Calculated properties

| Formula | Symmetry | System | Functional | Result |
|---|---|---|---|---|
| Ca$_2$SCl$_2$ | P$\bar{3}$m1, #164 | - | LDA | lowest optical phonon at the zone centre (negative if imaginary) 97.56 cm⁻¹ |
| HgPb$_3$Sn$_2$Te$_6$ | C2/m, #12 | - | PET-OMAD-S (machine-learned potential) | lowest optical phonon at the zone centre (negative if imaginary) 19.85 cm⁻¹ |
| Cu$_2$MgSiO$_4$ | C2/m, #12 | - | r2SCAN | lowest optical phonon at the zone centre (negative if imaginary) 115.7 cm⁻¹; mean electronic relative permittivity 5.248; long-wavelength refractive index (mean over directions) 2.291 |
| Fe$_2$NiGa inverse Heusler alloy | - | - | PBEsol | lowest optical phonon at the zone centre (negative if imaginary) 214.6 cm⁻¹ |
| CaAg$_2$GeS$_4$ | I222, #23 | +1.5% uniaxial strain along [100] | PBEsol | lowest optical phonon at the zone centre (negative if imaginary) 50.86 cm⁻¹ |
| LuLiSTe | R$\bar{3}$m, #166 | - | PET-OMat-S (machine-learned potential) | lowest optical phonon at the zone centre (negative if imaginary) 52.51 cm⁻¹ |
| RuAl2 | Fddd | at 3 GPa | PBEsol | lowest optical phonon at the zone centre (negative if imaginary) 137.2 cm⁻¹ |
| GeSnS$_4$ | I$\bar{4}$, #82 | - | PBEsol | lowest optical phonon at the zone centre (negative if imaginary) 76.30 cm⁻¹ |
| Rh$_2$NiCu$_4$ | I4/mmm, #139 | - | PBEsol | lowest optical phonon at the zone centre (negative if imaginary) -70.52 cm⁻¹ |
| CaYIr$_4$ | F$\bar{4}$3m, #216 | +2% biaxial strain in the (001) plane | HSE06 | lowest optical phonon at the zone centre (negative if imaginary) -33.21 cm⁻¹ |
| Ba$_2$AuO$_2$Br | R$\bar{3}$m, #166 | - | r2SCAN | lowest optical phonon at the zone centre (negative if imaginary) 42.72 cm⁻¹; mean electronic relative permittivity 3.594; long-wavelength refractive index (mean over directions) 1.896; birefringence (extraordinary less ordinary index) 0.014 |
| Na$_3$GaP$_2$O$_8$ | C2/m, #12 | - | r2SCAN | lowest optical phonon at the zone centre (negative if imaginary) 75.58 cm⁻¹; mean electronic relative permittivity 2.625; long-wavelength refractive index (mean over directions) 1.620 |